DFT results

- Sr$_{3}$BiMnO$_{6}$ (P2$_{1}$/c): r²SCAN+U elastic stiffness C46 3.2 GPa
- Rh$_{2}$As (Pnma): r2SCAN elastic stiffness C44 33.3 GPa, elastic stiffness C55 21.0 GPa, elastic stiffness C66 94.6 GPa